Computed values

Formula; System; Theory; Remark; Migration barrier of the pair of substitutional Mo and a vacancy on Ru sites (along [2-1-10]) [eV]; Migration barrier of the pair of substitutional Mo and a vacancy on Ru sites (along [01-10]) [eV]
Mo diffusion along the coincidence interface of Ru(0001) with Si-terminated 3C-SiC(111); commensurate 4:3 interface supercell, rotated 30°, SiC strained 1.4%/1.4%; GGA-PBEsol; "the same calculation in r2SCAN missed its lab check; an idealized interface"; 2.41; 2.41